crystal  symmetry  case  method  remark  result  experimental value
triclinic Cd2Ag4Si2SeSTe6  P1, no. 1  -  DFT-HSE06  -  enthalpy of formation -0.3 eV per atom  -
(100)-oriented tetragonal Ag2MgSiS4 surface  I-42m, no. 121  8.2 Å slab  DFT-HSE06  -  γ_surf 0.9 J/m²  -
Fr2Se  -  (110) slab, ~15 Å thick, outermost Fr replaced by Cs  DFT-PBEsol  -  VBM depth below vacuum 3.2 eV  -
BeSe  P4/nmm  I substituting for Se, 1 in 16  PET-OMat-S+D3(BJ) (machine-learned potential)  -  substitutional energy 1.3 eV  -
monoclinic NiInAg2F8  P2/m, no. 10  neutral F vacancy (V_F) (next to 1 In), supercell size: 24 atoms  r²SCAN+rVV10  -  average nearest-neighbor outward relaxation at the defect site 0.270 Å; largest displacement of a host atom 0.469 Å  -
(100)-oriented tetragonal PtCeSi surface  I41md, no. 109  6.1 Å slab  DFT-r2SCAN  -  calculated E_gap 0.0 eV  bulk PtCeSi (I41md): band gap 0 eV (a metal, no gap)
(100)-oriented tetragonal Rh2UGe2 surface  P4/nmm, no. 129  6.2 Å slab  r²SCAN+SOC  not the ground state; doubtful: it includes the strain energy of another functional's geometry  γ_surf 1.4 J/m²  -
PbClBr  Pnma  In substituting for Pb, 1 in 8  r²SCAN+rVV10  -  substitutional energy 1.3 eV  -
(010)-oriented monoclinic Gd2Si2O7 surface  P21/c, no. 14  16.5 Å slab  DFT-PBEsol  -  γ_surf 1.0 J/m²  -
tetragonal MoV2TiO10  P4, no. 75  neutral O vacancy (Vac_O) (next to 1 Mo and 1 V), 28-atom supercell, referenced to the pure elements  TM  doubtful: it includes the strain energy of another functional's geometry  formation energy 4.2 eV  -
Ir3Rh  P63/mmc  (0001) surface, 4.4 Å film  HSEsol  doubtful: it includes the strain energy of another functional's geometry  γ_surf 2.7 J/m²  -
orthorhombic BiGaNi2TiHf  Fdd2, no. 43  -  DFT-r2SCAN  -  hole effective mass (harmonic mean over directions) 0.712 m_e; energy of mixing ΔE_mix (reference states: Hf2Ni2GaBi and Ti2Ni2GaBi, both in space group I-42d) 7.798 meV atom⁻¹  -
tetragonal Ga2Cu2Y  P4/nmm, no. 129  -  DFT-PBEsol  without LO-TO splitting  highest Γ-point phonon frequency 259 cm⁻¹  -
monoclinic Ni2LaGeN  C2/c, no. 15  neutral Ge vacancy (V_Ge), 30-atom supercell, referenced to the pure elements  PET-OMat-S (machine-learned potential)  -  formation energy 2.5 eV  -
(101)-oriented tetragonal ZnNi2Y3 surface  P4/mmm, no. 123  12.9 Å slab  PET-OMat-S (machine-learned potential)  -  γ_surf 1.3 J/m²  -
Rh5Ge3  -  (100) slab, film thickness ~14 Å  DFT-HSE06  -  calculated E_gap 0.0 eV  -
(010)-oriented orthorhombic Al4CuPdY2 surface  Amm2, no. 38  4.2 Å slab  PET-OMAD-S (machine-learned potential)  -  γ_surf 1.5 J/m²  -
L12-ordered CuAu3  -  Hf replacing Cu (Hf_Cu), 1 out of 8  DFT-PBEsol  -  DOS near EF (about ±0.4 eV) 0.369 states/eV per atom  -
monoclinic BiSeI  P21/m, no. 11  isolated sheet, 3-layer slab  r²SCAN+D3(BJ)  -  electron effective mass m* 0.21 m_e  -
(11-20)-oriented hexagonal Au2Sr2PAs surface  P-6m2, no. 187  8.8 Å slab  r²SCAN+SOC  -  VBM depth below vacuum 3.8 eV  -
TaAu2Cu  P4mm  (110) surface, 10.1 Å film  DFT-HSE06  -  DOS near EF (about ±0.2 eV) 0.547 states/eV per atom  -
triclinic Ga7InTeSe7  P1, no. 1  neutral Ga vacancy (V_Ga) (site 3 of 7), supercell size: 32 atoms  rev-vdW-DF2  -  average nearest-neighbor outward relaxation at the defect site -0.235 Å; largest displacement of a host atom 1.427 Å  -
Cr3W  -  (110) slab, ~8 Å thick, outermost Cr replaced by Mo  HSE12  -  DOS near EF (about ±0.2 eV) 0.535 states/eV per atom  -
monoclinic Al2AsSb  Pm, no. 6  In replacing Al (In_Al) (site 1 of 6), 1 out of 12  DFT (LDA)  doubtful: it includes the strain energy of another functional's geometry  substitutional energy 0.4 eV  -